r2SCAN gives a (0 1 0) slab of Co2PtGe4As2 in P21/c a γ_surf of 1.1 J/m2.
r2SCAN predicts that a (2 0 1) slab of johachidolite CaAlB3O7 has a γ_surf of 1.1 J/m2.
r2SCAN+rVV10 predicts that a (1 1 1) slab of MgZn2Cl6 (magnesium zinc chloride) in C2/c has a γ_surf of 0.3 J/m2.
r2SCAN predicts that a (0 1 0) slab of MoIrPt7 intermetallic in Fmm2 has a γ_surf of 1.8 J/m2.
r2SCAN+rVV10 gives the (11-22) surface of Cs2Au in P63/mmc (remark: perhaps lowered by a distortion) a γ_surf of 0.0 J/m2.
r2SCAN+rVV10 predicts that the (001) surface of In32GaBi31O in Pm has a γ_surf of 0.3 J/m2.
r2SCAN gives a (1 0 1) slab of Cd3SiO5 in P4/nmm a γ_surf of 0.9 J/m2.
r2SCAN predicts that a (0 0 1) slab of TiPt5Si (titanium platinum silicide) in I4/mmm has a γ_surf of 1.7 J/m2.
r2SCAN predicts that a (3 0 1) slab of Os4HgSb12 (osmium mercury antimonide) in Im-3 has a γ_surf of 0.8 J/m2.
r2SCAN predicts that a (21-31) slab of Ni4Ga3Si (nickel gallium silicide) in R3 (no spin) has a γ_surf of 1.5 J/m2.
r2SCAN+rVV10 gives the (201) surface of MoS3 in P21/m a γ_surf of 0.3 J/m2.
r2SCAN gives the (110) surface of In2S3 in I41/amd a γ_surf of 0.4 J/m2.
r2SCAN gives a (0 1 0) slab of Mg4Ti6O4N5 in Cmmm a γ_surf of 1.0 J/m2.
r2SCAN gives a (3 1 0) slab of B2 TiTc a γ_surf of 2.8 J/m2.
r2SCAN+rVV10 predicts that a (21-30) slab of CsW3Te3 (cesium tungsten telluride) in P63/m has a γ_surf of 0.3 J/m2.
r2SCAN predicts that a (2 1 1) slab of HfZr2P (hafnium zirconium phosphide) in P42/n has a γ_surf of 1.9 J/m2.
PBEsol gives a (0 0 1) slab of Ta11Ru6Hg2 intermetallic in I4/mmm a γ_surf of 0.6 J/m2.
r2SCAN gives the (110) surface of ZrNi2Zn3 in Imm2 (no spin) a γ_surf of 1.8 J/m2.
r2SCAN+rVV10 predicts that a (10-10) slab of ordered In0.875Al0.125As in P3m1 has a γ_surf of 0.6 J/m2.
r2SCAN+rVV10 gives the (210) surface of Cd2Be3Se4S in P1 a γ_surf of 0.5 J/m2.
r2SCAN gives a (01-12) slab of Pd5ZnAl5 intermetallic in P3m1 a γ_surf of 1.4 J/m2.
PBEsol predicts that a (1 1 1) slab of VW intermetallic in Pm-3m has a γ_surf of 3.6 J/m2.
r2SCAN gives a (0 1 3) slab of ordered Ba0.5Ca0.5Pd2Si2 in Pmma a γ_surf of 1.0 J/m2.
r2SCAN predicts that a (2 1 0) slab of ZnH(OH) in P213 has a γ_surf of 0.2 J/m2.